First-principles data

Within DFT-r2SCAN, an Y_Hf-V_O pair in tetragonal Hf1 O4 Si1 [I41/amd, #141] (charge +1, atom: Y with 7 O at 2.15 to 2.37 Å, part of the defect) is found to have an Y Bader charge q (ground state) of 2.28 e.